{"compound": "aluminium monosulfide (AlS)", "space_group": "No. 160", "system": "temperature: 476", "method": "r2SCAN+D4", "phonon thermal conductivity along the c axis at 476 K from r2SCAN Boltzmann transport calculations [W/m·K]": 1.41}